Computed values

With DD-r2SCAN, we obtain for Sc on Ga's site next to interstitial N in wurtzite GaN (P63mc) (net spin 1 μB at charge 0 and 0 μB at charge -1) a mass-weighted displacement ΔQ between the charge states (0/-1) of 3.46 amu^½ Å and a largest displacement of an atom between the charge states (0/-1) of 0.55 Å.
With HISS, we obtain for a vanadium substitutional on Al in wurtzite AlN (μ_tot(q = +1) = 1 μB, μ_tot(q = 0) = 2 μB) a mass-weighted displacement ΔQ between the charge states (+1/0) of 0.92 amu^½ Å and a largest displacement of an atom between the charge states (+1/0) of 0.10 Å.